monoclinic Cs₄HBr₂Cl (P2/m) by r²SCAN+rVV10 -> volume 42.1 Å³ per atom